DFT results

Task: estimate the HSE06 result for KPF$_{6}$ (Cmc2$_{1}$).
Answer: calculated band gap E$_{g}$ 10.1 eV

Task: estimate the r²SCAN+rVV10 result for Na$_{2}$Be$_{4}$SiP$_{2}$ (I4/mmm).
Answer: E$_{form}$ -0.3 eV per atom

Task: estimate the PBEsol result for YbOBr (P4/nmm).
Answer: Hubbard-I f-to-conduction-band excitation energy 7.9 eV

Q: What does r²SCAN+U fit to orders give for BaFe$_{2}$O$_{4}$ (P6$_{3}$22)?
A: The magnon bandwidth W from a fit to the energies of magnetic configurations is 144 meV, the paramagnetic Curie temperature θ$_{p}$ by total-energy mapping of magnetic orders is -1457 K, the spin-wave speed c from a spin model fitted to the energies of magnetic orderings is 46.4 km s⁻¹ and the T_N^MF (total-energy mapping) is 1402 K.

Experimentally, ReO3 (Pm-3m) has a density of 7.4 g/cm³.
Q: What does PBE give for ReO$_{3}$ (P6$_{3}$22)?
A: The volumetric mass density is 8.37 g/cm³, the signed distance to the hull of all other phases (positive above) is 111 meV/atom, the cohesive energy per atom is 5.86 eV per atom and the total density of states (TDOS) at E$_{F}$ is 0.21 per eV per atom.

Task: estimate the r²SCAN result for W$_{10}$C$_{9}$ (R$\bar{3}$m).
Answer: E$_{form}$ -0.1 eV per atom

Task: estimate the HSE06 result for Sr$_{3}$Ga$_{2}$As$_{4}$ (C2/c).
Answer: calculated band gap E$_{g}$ 1.4 eV

Q: What does r²SCAN give for BeZr$_{2}$N$_{3}$F (P2$_{1}$)?
A: The net magnetization is 0.0 Bohr magnetons per atom.